Calculated properties

According to PBEsol, Li$_{3}$NbS$_{2}$Se$_{2}$ in Cc, #9 (Cc ordering, 53% unlike pairs) (remark: doubtful: a label or description may not fit the structure that was computed) has a total energy with respect to the Cmm2-ordered phase of 0.729 meV atom⁻¹.